Computed values

RPBE//rev-vdW-DF2 gives the reaction SiHCl3* → SiCl3* + H* on Si-terminated Mo3Si(110) precovered with 7.4 Br per nm² (1.35 nm² cell) (remark: the layer rearranges into a higher form than its reference, and a lower one may exist; DFT didn't follow the whole path; it binds differently on the clean surface; the clean surface's value is doubtful) an energy of the transition state less that on the clean surface, both relative to the gas of 2.41 eV.
r2SCAN+rVV10//rev-vdW-DF2 predicts that the reaction of adsorbed CH3OH with adsorbed F to give adsorbed CH3O and adsorbed HF on Ru(0001) pre-covered with 11.8 F atoms per nm² (slab cell with a surface area of 1.02 nm²) (remark: the same calculation in rev-vdW-DF2 missed its lab check on clean surfaces' barriers; only an estimate, as no saddle converged; it binds differently on the clean surface) has an energy of the transition state less that on the clean surface, both relative to the gas of 1.00 eV.
optB88-vdW//rev-vdW-DF2 gives the surface reaction SiH2I2(ads) → SiHI2(ads) + H(ads) on Co/Si-terminated CoSi(100) initially covered with CH2CHCH2 at 3.4 per nm² (slab cell with a surface area of 1.17 nm²) (remark: the same calculation in rev-vdW-DF2 missed its lab check on clean surfaces' barriers; the layer rearranges into a higher form than its reference, and a lower one may exist; the clean surface's value is doubtful) an energy of the transition state less that on the clean surface, both relative to the gas of 0.42 eV.
RPBE//rev-vdW-DF2 predicts that the decomposition of adsorbed SiH4 to adsorbed SiH3 and adsorbed H on silicon-terminated TaSi2(10-12) with 11.8 preadsorbed silicon atoms per square nanometer (slab cell with a surface area of 1.53 nm²) (remark: it binds differently on the clean surface) has an energy of the transition state less that on the clean surface, both relative to the gas of 0.83 eV.
r2SCAN+rVV10//rev-vdW-DF2 predicts that the reaction Ni(iPr-dad)2* → Ni(CH3CH(CH3)NCHCHNC(CH3)CH3)(iPr-dad)* + H* on Ni/Si-terminated NiSi(111) precovered with 7.8 Ni per nm² (1.54 nm² cell, iPr-dad: 1,4-diisopropyl-1,4-diazabutadiene) (remark: the same calculation in rev-vdW-DF2 missed its lab check on clean surfaces' barriers; the barrier may be too high, as the path starts above the reactants' lowest state; it binds differently on the clean surface) has an energy of the transition state less that on the clean surface, both relative to the gas of -0.37 eV.
r2SCAN+rVV10//rev-vdW-DF2 gives the fragmentation of adsorbed Rh(PF3) into one Rh adatom and adsorbed PF3 on Rh(111) already carrying 6.0 P adatoms per square nanometer (slab cell with a surface area of 1.01 nm²) (remark: the same calculation in rev-vdW-DF2 missed its lab check on clean surfaces' barriers; the barrier may be too high, as the path starts above the reactants' lowest state; the slab's lower magnetic state isn't used; the clean surface's value is doubtful) an energy of the transition state less that on the clean surface, both relative to the gas of -0.60 eV.
rev-vdW-DF2 gives the decomposition of adsorbed N(CH3)2 to adsorbed CH3NCH2 and adsorbed H on silicon-terminated NbSi2(10-12) with 13.7 preadsorbed silicon atoms per square nanometer (slab cell with a surface area of 1.53 nm²) (remark: this method missed its lab check on clean surfaces' barriers; the layer has a lower arrangement that the search missed; the surface itself rearranges) an energy of the transition state less that on the clean surface, both relative to the gas of 0.16 eV.
optB88-vdW//rev-vdW-DF2 gives the reaction Mo(CH2CHCH2)Cp(CO)2* → Mo(CH2CHCH2)(CO)2* + (Cp)* on Mo(321) precovered with 1.8 (Cp) per nm² (slab cell with a surface area of 1.67 nm²) (remark: the same calculation in rev-vdW-DF2 missed its lab check on clean surfaces' barriers; the barrier may be far too high, as the path may not begin at the reactant's lowest pose; a lower path, on which other bonds change too, may exist; the clean surface was searched harder than the layer; only an estimate, as no saddle converged) an energy of the transition state less that on the clean surface, both relative to the gas of 4.58 eV.